DFT results

crystal  space group  theory  result
Cs2RbCrCl6  Fm-3m, #225  r²SCAN+U+rVV10  electron density of states mass 12 m_e; effective density of conduction states at 300 K 9.8e+20 per cm³; distance to the next conduction band of its spin 0.00 eV; hole mass 17 m_e; hole density of states mass 20 m_e; effective density of valence states at 300 K 2.2e+21 per cm³
Ba7Cu3H17  P31c, #159  DFT (r2SCAN)  electron density of states mass 1.9 m_e; effective density of conduction states at 300 K 6.8e+19 per cm³; distance to the next conduction band 0.28 eV; hole mass 1.7 m_e; hole density of states mass 3.7 m_e; effective density of valence states at 300 K 1.8e+20 per cm³